DFT results

SiOCH model surface of methylated a-SiO2 (2.8 Si-CH3/nm², 1.4 OH/nm²), reaction O-[C4H12NSi]* + RuCp2 → O-Ru(C5H5)* + [C4H12NSi]C5H5 (RuCp2 = bis(cyclopentadienyl)ruthenium) at a full inhibitor layer of bis(dimethylamino)dimethylsilane (bound by SiMe2(NMe2)2 + H* → SiC4H12N* + C2H7N; 0.7 per nm²), supercell area 1.45 nm², p_gas = 10 Pa by transition-state theory on HSE06-D3(BJ)//r2SCAN+rVV10 (remark: not checked against measurements; a higher saddle may lie on the way; one patch of a glass that a learned potential made; the slab may have a lower form; with estimated vibrations) -> log10 of the rate constant of the reaction from the adsorbed state in s⁻¹ (250 °C) -24.9